Sc6SiSe5, (010) slab, ~12 Å slab cut parallel to {110} of the cubic parent structure, with Y occupying the outermost Sc sites / r²SCAN / electronic DOS in a window of about ±0.2 eV centered on the Fermi energy 0.532 states/eV per atom